## pair of neutral Sn and Pb atoms in vacuum, lowest electronic state found, classical scattering by the repulsive part of the potential, by centre-of-mass energy
scalar-relativistic r2SCAN results
remark: not checked against measurements
momentum-transfer cross section at 100 eV: 5.87 Å²
momentum-transfer cross section at 300 eV: 3.92 Å²
momentum-transfer cross section at 1000 eV: 2.30 Å²
momentum-transfer cross section at 3000 eV: 1.28 Å²

## pair of neutral Ne and Ge atoms in vacuum, lowest electronic state found, spin-unrestricted
scalar-relativistic r2SCAN results
expectation value of S² at a separation of 1 Å: 2.01
expectation value of S² at a separation of 1.1 Å: 2.01
expectation value of S² at a separation of 1.2 Å: 2.01
expectation value of S² at a separation of 1.3 Å: 2.01
expectation value of S² at a separation of 1.4 Å: 2.01
expectation value of S² at a separation of 1.5 Å: 2.01

## substitutional F on the O site in amorphous In-Zn-O (In:Zn = 1:5), at an O site originally bonded to Zn at 1.96 Å, Zn at 1.99 Å, Zn at 2.01 Å, Zn at 2.09 Å, Fermi level at the conduction band minimum, against ½F2 and ½O2
HSE06 results
remark: a learned potential made the glass; not checked against measurements; one site in one model; includes a lasting rearrangement of the glass
formation energy in charge state -1: 0.92 eV

## α-cristobalite SiO2(101) with 4.9 single silanols per nm², band of the antisymmetric C-H stretch of CH3 bonded to C (12 modes per cell) at the reacting site after the step O-H* + Mo(NtBu)2(NMe2)2 → O-Mo(NtBu)2(NMe2)* + HNMe2, 1.6 nm² cell
r2SCAN+rVV10 results
remark: such values missed their lab check in r2SCAN+rVV10; the product may have lower forms
ω_harm (lowest mode of the band): 3087 cm^-1
harmonic vibrational frequency of the band's highest mode: 3127 cm^-1
harmonic frequency (E ⊥ surface): 3104 cm^-1
harmonic frequency for in-plane polarization: 3099 cm^-1

## gaseous Si(OH)3(OMe), name: trihydroxy(methoxy)silane
ωB97X-D3(BJ) results
shortest Si–O bond length (central atom to ligand): 1.627 Å
max. central atom-ligand distance d(Si-O): 1.638 Å
smallest angle between two Si–O bonds at the same Si atom: 106 degrees
maximum O-Si-O angle: 115 degrees

## gas-phase reaction SiBr3N(CH3)2 → SiBr3NCH3 + CH3
optB88-vdW//PBE0-D3(BJ) results
298 K enthalpy of reaction: 341.1 kJ mol⁻¹

## otherwise H-passivated Si(110) surface, reaction GeH3C4H9(g) → GeH2C4H9* + H* (dissociative adsorption) at two bonded surface atoms (bare Si and bare Si), 1.25 nm² cell
HSE06-D3(BJ)//r2SCAN+rVV10 with a ωB97M-V cluster correction results
remark: not checked against measurements
adsorption energy before reaction (negative if bound): -0.72 eV

## native copper oxide modeled as Cu₂O(100) with 5.6 bridging OH nm⁻², reaction Ru(EtCp)2 → Ru(EtCp)* + EtCp* (Ru(EtCp)2 = bis(ethylcyclopentadienyl)ruthenium), 1.43 nm² cell, gas at 10 Pa
transition-state theory on rev-vdW-DF2//r2SCAN+rVV10 results
remark: this method missed its lab check on sticking probabilities; the product can fall back, so it assumes a further step that takes 1 s; the saddle may be that of another motion; with estimated vibrations
log10 of the net turnover frequency in s⁻¹ at 150 °C, neglecting competing reactions: -38.5
log10 of the net turnover frequency in s⁻¹ at 250 °C, neglecting competing reactions: -33.7
log10 of the net turnover frequency in s⁻¹ at 350 °C, neglecting competing reactions: -30.5
log10 of the net turnover frequency in s⁻¹ at 450 °C, neglecting competing reactions: -28.1